Simulation summary

| compound | space group | case | functional | remark | γ_surf [J/m2] |
|---|---|---|---|---|---|
| Ti₄O₅(001) slab | I4/m | 4.1 Å thin film | PET-OMat-S (machine-learned potential) | - | 0.8 |
| BaGeAs(112̄0) slab | P6̄m2 | 4.6 Å thin film | MACE-MPA-0 (machine-learned potential) | - | 0.4 |
| InGa₂B₂P₅(112̄0) slab | R3m | 5.4 Å thin film | HSE06 hybrid DFT | doubtful: the cells may differ in a second way, such as a distortion that only some of them made, so their differences needn't come from the stated change | 0.5 |
| CoCu₂(001) slab | I4/mmm | 16.5 Å thin film | r2SCAN meta-GGA | doubtful: it includes the strain energy of another functional's geometry | 1.8 |
| MoRh3Al2 | P4/mmm | (110) surface, 6.1 Å film | HSE06 hybrid DFT | doubtful: it includes the strain energy of another functional's geometry | 2.5 |
| orthorhombic perovskite CaZrO₃(001) slab | - | 5.6 Å thin film | DFT (PBEsol) | - | 1.2 |
| MoPt₃Cu₂(101) slab | P4/mmm | 5.3 Å thin film | r2SCAN+SOC | doubtful: it includes the strain energy of another functional's geometry | 2.0 |
| CrRuIrGa(110) slab | F4̄3m | 8.4 Å thin film | BEEF-vdW | not the ground state; doubtful: it includes the strain energy of another functional's geometry | 2.2 |
| Hf₂TaAu(110) slab | P4/mmm | 7.1 Å thin film | r2SCAN meta-GGA | - | 2.0 |
| Ag₅Cu₃(100) slab | I4mm | 3.9 Å thin film | r2SCAN meta-GGA | - | 1.2 |
| Cu₄Si(110) slab | I4/m | 11.9 Å thin film | r2SCAN meta-GGA | - | 1.7 |
| TiTaW₂(110) slab | F4̄3m | 6.7 Å thin film | N12 | doubtful: it includes the strain energy of another functional's geometry | 2.9 |
| HgPbO3 | R-3 | (11-20) surface, 8.7 Å film | HSE06 hybrid DFT | doubtful: it includes the strain energy of another functional's geometry | 0.6 |
| ZrTiSi(100) slab | P4/nmm | 3.8 Å thin film | WC | doubtful: it includes the strain energy of another functional's geometry | 2.4 |
| Pt₂AgGa₂(101) slab | P4/mbm | 10.5 Å thin film | r2SCAN meta-GGA | - | 1.3 |
| MnAg3Se4 | I-42m | (100) surface, 11.7 Å film | r2SCAN meta-GGA | - | 0.3 |
| Cs₄RuO₄(100) slab | I4/m | 8.5 Å thin film | r2SCAN meta-GGA | not the ground state | 0.4 |
| LiI | Fm-3m | (110) surface, 8.4 Å film | HSE06 hybrid DFT | - | 0.1 |
| Ti₂TaNb₈(001) slab | C2/m | 12.3 Å thin film | r2SCAN meta-GGA | - | 2.4 |
| CaAg₂GeF₈(010) slab | Cmmm | 7.6 Å thin film | DFT-LDA | doubtful: it includes the strain energy of another functional's geometry | 0.2 |
| Mg₅LaAg₄(101) slab | P4/mmm | 9.7 Å thin film | OFR2 | doubtful: it includes the strain energy of another functional's geometry | 1.0 |
| Co₃Cu(110) slab | P4/mmm | 3.5 Å thin film | DFT (PBEsol) | - | 2.5 |
| FeCoSi(101̄0) slab | P6̄2m | 20.3 Å thin film | r2SCAN meta-GGA | - | 2.6 |
| ScSbTe | I4/mmm | (100) surface, 6.2 Å film | HSE06 hybrid DFT | doubtful: it includes the strain energy of another functional's geometry | 0.8 |
| SrP₂(001) slab | P2₁/c | 11.9 Å thin film | DFT (PBEsol) | doubtful: the cells may differ in a second way, such as a distortion that only some of them made, so their differences needn't come from the stated change | 0.7 |
| Ti₅Se₄(001) slab | I4/m | 3.4 Å thin film | r2SCAN meta-GGA | - | 1.2 |
| ordered RbAuSe₀.₅Te₀.₅(010) slab | Amm2 | 10.5 Å thin film | DFT (PBEsol) | doubtful: the cells may differ in a second way, such as a distortion that only some of them made, so their differences needn't come from the stated change | 0.1 |
| Sr2Pt2Al3 | C2/m | (001) surface, 19.4 Å film | r2SCAN+SOC | doubtful: it includes the strain energy of another functional's geometry | 1.0 |
| Cr₃N₂(0001) slab | R3̄c | 9.4 Å thin film | r2SCAN meta-GGA | - | 2.2 |
| LiCl | F-43m | (110) surface, 11.5 Å film | DFT (PBEsol) | - | 0.2 |
| BaPd₄Ge₄(001) slab | I4/m | 4.8 Å thin film | SCAN+rVV10 | doubtful: it includes the strain energy of another functional's geometry | 0.9 |
| TaMo₆(100) slab | I4/mmm | 7.9 Å thin film | DFT (PBEsol) | - | 3.7 |